Simulation summary

We ran r2SCAN molecular dynamics on one impact of a neutral 15 eV Ar atom on amorphous SiO₂ with 4.1 nm⁻² Si-CH₃ (incident along the normal, on a line that passes 0.98 Å from H 1.2 Å above the top and 1.54 Å from H 1.4 Å above the top, slab at 0 K) (remark: one trajectory, not a mean; a learned potential made the glass) and found that its maximum depth d_max of Ar below the topmost host atom (negative above it) is 0.17 angstrom, its projectile–C d_min over the whole run is 2.21 angstrom, its projectile–H d_min over the whole run is 1.84 angstrom, its projectile–O d_min over the whole run is 2.83 angstrom and its projectile–Si d_min over the whole run is 2.02 angstrom.

We ran HSE06 on Sr on Hf's site next to Ta on Hf's site in HfO2 [Pca21] (charge 0, spin 1/2, about C1 symmetry, nucleus: Ta with 7 O at 1.85 to 2.27 Å, part of the defect, 3.71 Å from the atom with the most spin) (remark: transition-metal guests' couplings missed their lab check; this charge is never the stable one; the electron may be partly the host's own; the isotropic part lacks core polarization; in a test radical the isotropic part was over 25% off the all-electron value) and found that its dipolar hyperfine coupling constant of ¹⁸¹Ta (T in A∥ = a_iso + 2T) is 0.12 MHz.